Simulation summary

We ran HSE on an O vacancy with added F near the interface of orthorhombic HfO2(100) on amorphous SiO2 (0.7 Å into the orthorhombic HfO2 from interface 1) (remark: one site in one model; not checked against measurements) and found that its F binding energy at fixed charge state q = +1 (free-atom reference, positive = bound) is 6.93 eV, its F binding energy at fixed charge state q = 0 (free-atom reference, positive = bound) is 6.06 eV and its binding energy (positive if bound) relative to a free F atom (Fermi level at the CBM of orthorhombic HfO2) is 6.36 eV.
We ran HSE on the oxygen vacancy after F addition in the near-interface region of Al2O3 (amorphous) on In2O3(001) (bixbyite) (0.0 Å into the amorphous Al2O3 from interface 2) (remark: one site in one model; a nearby site is lower; a lower state of another sort isn't counted; not checked against measurements) and found that its F binding energy at fixed charge state q = +1 (free-atom reference, positive = bound) is 6.30 eV.
When an O vacancy with added F near the interface of Al2O3 on GaN(0001) (2.7 Å into the amorphous Al2O3 from interface 1, the Ga face, (0001), of GaN against Al2O3) is calculated with r²SCAN (remark: one site in one model; includes a wider rearrangement of the stack; a lower structure may be missing; not checked against measurements), the energy released on binding a free F atom when EF lies at the top of the GaN valence band is 3.20 eV, the binding energy relative to an isolated F atom with the Fermi level at midgap of GaN (positive = bound) is 4.38 eV and the binding energy relative to an isolated F atom with the Fermi level at the conduction band minimum of GaN (positive = bound) is 5.56 eV.